Calculated properties

SnZnCa (P6_3mc, no. 186) was studied in DFT (r2SCAN), where its average on-site force constant of Ca equals 73 N/m, its average on-site force constant of Zn equals 69 N/m and its average on-site force constant of Sn equals 103 N/m.
Mn3CdBr8 (R-3m, no. 166) was studied in r2SCAN+U+rVV10, where its average on-site force constant of Cd equals 81 N/m, its average on-site force constant of Mn equals 74 N/m and its average on-site force constant of Br equals 65 N/m.
Cu3VSeS3 (R3m) was studied in DFT (r2SCAN), where its average on-site force constant of Cu equals 95 N/m, its average on-site force constant of V equals 354 N/m, its average on-site force constant of Se equals 154 N/m and its average on-site force constant of S equals 172 N/m.
Bi2CoTi4 (I4/mcm, no. 140) was studied in DFT (r2SCAN), where its average on-site force constant of Ti equals 111 N/m, its average on-site force constant of Co equals 116 N/m and its average on-site force constant of Bi equals 106 N/m.
Within DFT (r2SCAN), Ca3BN3 (P6_3/m, no. 176) is found to have an average on-site force constant of Ca of 141 N/m, an average on-site force constant of B of 346 N/m and an average on-site force constant of N of 229 N/m.
Within r2SCAN+rVV10, diindium pentatelluride(I) is found to have an average on-site force constant of In of 110 N/m and an average on-site force constant of Te of 82 N/m.
Within r2SCAN+U, YCrO3 (Pnma) is found to have an average on-site force constant of Y of 223 N/m, an average on-site force constant of Cr of 376 N/m and an average on-site force constant of O of 208 N/m.
Ca3Cu2O4Br2 (I4/mmm) was studied in r2SCAN+rVV10, where its average on-site force constant of Ca equals 104 N/m, its average on-site force constant of Cu equals 248 N/m, its average on-site force constant of O equals 159 N/m and its average on-site force constant of Br equals 55 N/m.
Within DFT (r2SCAN), SnSmF7 (P2_1/c, no. 14) is found to have an average on-site force constant of Sm of 265 N/m, an average on-site force constant of Sn of 574 N/m and an average on-site force constant of F of 130 N/m.
double perovskite MoMnBa2O6 (Fm-3m, no. 225) was studied in r2SCAN+U, where its average on-site force constant of Ba equals 99 N/m, its average on-site force constant of Mn equals 125 N/m, its average on-site force constant of Mo equals 514 N/m and its average on-site force constant of O equals 164 N/m.
IrSnCaO6 (P-31c, no. 163) was studied in DFT (r2SCAN), where its average on-site force constant of Ca equals 99 N/m, its average on-site force constant of Sn equals 385 N/m, its average on-site force constant of Ir equals 753 N/m and its average on-site force constant of O equals 219 N/m.
Ca4GeSi (R-3m, no. 166) was studied in DFT (r2SCAN), where its average on-site force constant of Ca equals 63 N/m, its average on-site force constant of Ge equals 77 N/m and its average on-site force constant of Si equals 80 N/m.
MoMnSe4 (P-6m2, no. 187) was studied in r2SCAN+rVV10, where its average on-site force constant of Mn equals 189 N/m, its average on-site force constant of Mo equals 332 N/m and its average on-site force constant of Se equals 153 N/m.
Within r2SCAN+rVV10, lead monoselenide (Cm, no. 8) is found to have an average on-site force constant of Pb of 67 N/m and an average on-site force constant of Se of 70 N/m.
CoK2S2 (Ibam, no. 72) was studied in r2SCAN+rVV10, where its average on-site force constant of K equals 35 N/m, its average on-site force constant of Co equals 126 N/m and its average on-site force constant of S equals 94 N/m.
Within r2SCAN+rVV10, C4H4ON2S (P-1, no. 2) is found to have an average on-site force constant of C of 805 N/m, an average on-site force constant of H of 232 N/m, an average on-site force constant of O of 441 N/m, an average on-site force constant of N of 806 N/m and an average on-site force constant of S of 210 N/m.
silicon(IV) oxide (Cc, no. 9) was studied in DFT (r2SCAN), where its average on-site force constant of Si equals 799 N/m and its average on-site force constant of O equals 423 N/m.
CaCuN (P42/mmc) was studied in DFT (r2SCAN), where its average on-site force constant of Ca equals 114 N/m, its average on-site force constant of Cu equals 178 N/m and its average on-site force constant of N equals 198 N/m.
Within DFT (r2SCAN), AlNi4Zr5 (P4/m, no. 83) is found to have an average on-site force constant of Zr of 130 N/m, an average on-site force constant of Ni of 91 N/m and an average on-site force constant of Al of 113 N/m.
Within r2SCAN+rVV10, ZnLa2Se4 (Fd-3m, no. 227) is found to have an average on-site force constant of La of 119 N/m, an average on-site force constant of Zn of 58 N/m and an average on-site force constant of Se of 78 N/m.
Within DFT (r2SCAN), β-dialuminium titanium pentaoxide is found to have an average on-site force constant of Al of 315 N/m, an average on-site force constant of Ti of 451 N/m and an average on-site force constant of O of 274 N/m.
ZnSrAs2O7 (P2_1/c, no. 14) was studied in DFT (r2SCAN), where its average on-site force constant of Sr equals 97 N/m, its average on-site force constant of Zn equals 154 N/m, its average on-site force constant of As equals 787 N/m and its average on-site force constant of O equals 270 N/m.
Within r2SCAN+rVV10, NdRbSe2 (R-3m, no. 166) is found to have an average on-site force constant of Rb of 35 N/m, an average on-site force constant of Nd of 111 N/m and an average on-site force constant of Se of 79 N/m.
Within r2SCAN+rVV10, yttrium tritelluride (Cmcm, no. 63) is found to have an average on-site force constant of Y of 84 N/m and an average on-site force constant of Te of 81 N/m.
Na2CuP (Cmcm) was studied in DFT (r2SCAN), where its average on-site force constant of Na equals 34 N/m, its average on-site force constant of Cu equals 106 N/m and its average on-site force constant of P equals 124 N/m.
Within DFT (r2SCAN), SnPt2Y (P6_3/mmc, no. 194) is found to have an average on-site force constant of Y of 115 N/m, an average on-site force constant of Pt of 110 N/m and an average on-site force constant of Sn of 146 N/m.
Within DFT (r2SCAN), Sn3Zr5 (P6_3/mcm, no. 193) is found to have an average on-site force constant of Zr of 142 N/m and an average on-site force constant of Sn of 158 N/m.
Within DFT (r2SCAN), Bi2YO4Cl (P4/mmm, no. 123) is found to have an average on-site force constant of Y of 192 N/m, an average on-site force constant of Bi of 222 N/m, an average on-site force constant of O of 159 N/m and an average on-site force constant of Cl of 31 N/m.
β-tin(II) tetraborate was studied in DFT (r2SCAN), where its average on-site force constant of Sn equals 111 N/m, its average on-site force constant of B equals 492 N/m and its average on-site force constant of O equals 409 N/m.
Within DFT (r2SCAN), SnBe2GeAs4 (I-4, no. 82) is found to have an average on-site force constant of Be of 121 N/m, an average on-site force constant of Sn of 189 N/m, an average on-site force constant of Ge of 188 N/m and an average on-site force constant of As of 173 N/m.
Dy2SrO4 (Pnma, no. 62) was studied in DFT (r2SCAN), where its average on-site force constant of Sr equals 116 N/m, its average on-site force constant of Dy equals 249 N/m and its average on-site force constant of O equals 146 N/m.
SnCd2As4 (Pnma, no. 62) was studied in r2SCAN+rVV10, where its average on-site force constant of Cd equals 74 N/m, its average on-site force constant of Sn equals 164 N/m and its average on-site force constant of As equals 140 N/m.